Cl-doped In$_{2}$O$_{3}$ (Ia-3, 9.5×10²⁰ cm⁻³, 2.08% of O sites substituted), periodic dopants in charge state q = 0, undoped lattice parameters from r2SCAN, w/o SOC / LAK on r²SCAN geometries (remark: not checked against measurements) / root-mean-square matrix element for electron scattering by dopants, multiplied by the cell volume, at wavevector transfer 0.62 Å⁻¹ and 1.21 eV from the band edge 15 eV Å³
Sb-substituted 4H-SiC (P63mc, 6.25% of Si atoms replaced, dopant density 3.0×10²¹ cm⁻³), ordered array of neutral impurities on quasi-cubic (k) sites, 4 nearest-neighbor C, pure host's r2SCAN lattice, local symmetry 3m, spin-orbit coupling neglected / r²SCAN (remark: not checked against measurements; another form is close in energy, and other methods may prefer it) / root-mean-square matrix element for electron scattering by dopants, multiplied by the cell volume, at wavevector transfer 1.18 Å⁻¹ and 0.00 eV from the band edge 12 eV Å³
monoclinic β-Ga$_{2}$O$_{3}$ (C2/m) with 1.67% of the Ga atoms replaced by Ta (6.3×10²⁰ cm⁻³), neutral dopant in a periodic supercell, site coordinated by 6 O, undoped r2SCAN lattice parameters, without SOC / LAK on r²SCAN geometries (remark: not checked against measurements) / root-mean-square matrix element for electron scattering by dopants, multiplied by the cell volume, at wavevector transfer 0.56 Å⁻¹ and 0.92 eV from the band edge 5 eV Å³
ZnO (space group P63mc) doped with 1.2×10²¹ cm⁻³ Hf (2.78% of the Zn sublattice), periodic dopants in charge state q = 0, undoped lattice parameters from r2SCAN, w/o SOC / r²SCAN (remark: not checked against measurements) / root-mean-square matrix element for electron scattering by dopants, multiplied by the cell volume, at wavevector transfer 0.60 Å⁻¹ and 1.05 eV from the band edge 20 eV Å³
β-Ga2O3 (C2/m) with Sn on 4.17% of the Ga sites (1.6×10²¹ cm⁻³), periodic array of neutral dopants, site beside 6 O, at the undoped r2SCAN lattice, site symmetry m, no spin-orbit coupling / HSE06 on r²SCAN geometries (remark: not checked against measurements) / root-mean-square matrix element for electron scattering by dopants, multiplied by the cell volume, at wavevector transfer 0.67 Å⁻¹ and 1.21 eV from the band edge 94 eV Å³
heavily doped GaAs (F-43m) with 3.7% substitution of As by Te ([Te] = 8.1×10²⁰ cm⁻³), periodic dopants in charge state q = 0, undoped lattice parameters from r2SCAN, w/o SOC / LAK on r²SCAN geometries (remark: not checked against measurements) / root-mean-square matrix element for electron scattering by dopants, multiplied by the cell volume, at wavevector transfer 0.64 Å⁻¹ and 0.49 eV from the band edge 23 eV Å³
R3m-phase InGaZnO$_{4}$ doped on the Ga site at Al/(Al + Ga) = 11.1 at.% (1.4×10²¹ Al atoms/cm³), crystalline, separate Ga and Zn layers, periodic dopants (q = 0), undoped r2SCAN cell, w/o SOC / TASK on r²SCAN geometries (remark: not checked against measurements) / root-mean-square matrix element for electron scattering by dopants, multiplied by the cell volume, at wavevector transfer 0.73 Å⁻¹ and 1.51 eV from the band edge 41 eV Å³
monoclinic β-Ga$_{2}$O$_{3}$ (C2/m) with 1.67% of the Ga atoms replaced by Ge (6.3×10²⁰ cm⁻³), dopants: neutral and periodic, site neighbors: 4 O, lattice: undoped r2SCAN, site symmetry: m, SOC: off / r²SCAN (remark: not checked against measurements; another form is close in energy, and other methods may prefer it) / root-mean-square matrix element for electron scattering by dopants, multiplied by the cell volume, at wavevector transfer 0.56 Å⁻¹ and 0.92 eV from the band edge 70 eV Å³
ZnO (P63mc) with Ga on 2.08% of the Zn sites (8.8×10²⁰ cm⁻³), periodic array of neutral dopants, at the undoped r2SCAN lattice, no spin-orbit coupling / LAK on r²SCAN geometries (remark: not checked against measurements) / root-mean-square matrix element for electron scattering by dopants, multiplied by the cell volume, at wavevector transfer 0.60 Å⁻¹ and 1.05 eV from the band edge 43 eV Å³
ZnO (space group P63mc) doped with 2.6×10²¹ cm⁻³ Mo (6.25% of the Zn sublattice), periodic dopants in charge state q = 0, undoped lattice parameters from r2SCAN, w/o SOC / r²SCAN (remark: not checked against measurements) / root-mean-square matrix element for electron scattering by dopants, multiplied by the cell volume, at wavevector transfer 0.60 Å⁻¹ and 1.05 eV from the band edge 16 eV Å³
R3m-phase InGaZnO$_{4}$ doped on the In site at Si/(Si + In) = 11.1 at.% (1.4×10²¹ Si atoms/cm³), crystalline, separate Ga and Zn layers, periodic dopants (q = 0), undoped r2SCAN cell, w/o SOC / HSE06 on r²SCAN geometries (remark: not checked against measurements) / root-mean-square matrix element for electron scattering by dopants, multiplied by the cell volume, at wavevector transfer 0.73 Å⁻¹ and 1.51 eV from the band edge 52 eV Å³
GaN (space group P63mc) doped with 1.2×10²¹ cm⁻³ Te (2.78% of the N sublattice), periodic dopants in charge state q = 0, undoped lattice parameters from r2SCAN, w/o SOC / HSE06 on r²SCAN geometries (remark: not checked against measurements) / root-mean-square matrix element for electron scattering by dopants, multiplied by the cell volume, at wavevector transfer 0.61 Å⁻¹ and 1.21 eV from the band edge 110 eV Å³
heavily doped SiGe (F-43m) with 0.926% substitution of Ge by Sn ([Sn] = 2.2×10²⁰ cm⁻³), ordered alloy, neutral dopants in a periodic supercell, undoped r2SCAN lattice parameters, without SOC / r²SCAN (remark: not checked against measurements) / root-mean-square matrix element for electron scattering by dopants, multiplied by the cell volume, at wavevector transfer 0.38 Å⁻¹ and 0.00 eV from the band edge 18 eV Å³
InAs:Y (F-43m, [Y] = 1.1×10²¹ cm⁻³, 6.25% of the In sublattice), periodically repeated neutral impurity, at the pure host's r2SCAN+rVV10 lattice constants, SOC not included / TASK on r²SCAN geometries (remark: not checked against measurements) / root-mean-square matrix element for electron scattering by dopants, multiplied by the cell volume, at wavevector transfer 1.03 Å⁻¹ and 1.19 eV from the band edge 99 eV Å³
Si$_{3}$Ge:P (host space group P-4m2, [P] = 3.8×10²⁰ cm⁻³, 3.12% of Ge sites), ordered alloy, neutral dopants in a periodic supercell, undoped r2SCAN lattice parameters, without SOC / r²SCAN (remark: not checked against measurements) / root-mean-square matrix element for electron scattering by dopants, multiplied by the cell volume, at wavevector transfer 0.57 Å⁻¹ and 0.21 eV from the band edge 3 eV Å³
magnesium-doped P6₃mc ZnO with 1.39% substitution on the zinc sublattice (5.9×10²⁰ dopant atoms/cm³), periodic dopants in charge state q = 0, undoped lattice parameters from r2SCAN, w/o SOC / TASK on r²SCAN geometries (remark: not checked against measurements) / root-mean-square matrix element for electron scattering by dopants, multiplied by the cell volume, at wavevector transfer 0.40 Å⁻¹ and 0.54 eV from the band edge 36 eV Å³